crystal & system & method & result \\
\hline
C$_{2}$H$_{6}$ on η2-CuAl(001) with mixed Al/Cu termination (cell axes ordered b < c < a) & - & rev-vdW-DF2 & ΔZPE_ads 0.01 eV; q$_{Bader}$(ads) -0.06 e; adsorption-induced work function change at a coverage of one adsorbate per 1.23 nm² -0.12 eV; ω$_{max}$ of the adsorbate (harmonic) 3007 cm-1 \\
Ni(tmeda)Cl2 adsorbed on Al-terminated Ni2Al3(10-11) & tmeda: tetramethylethylenediamine & rev-vdW-DF2 & ΔZPE_ads -0.03 eV; q$_{Bader}$(ads) -2.80 e; adsorption-induced work function change at a coverage of one adsorbate per 1.93 nm² -0.59 eV; ω$_{max}$ of the adsorbate (harmonic) 3063 cm-1 \\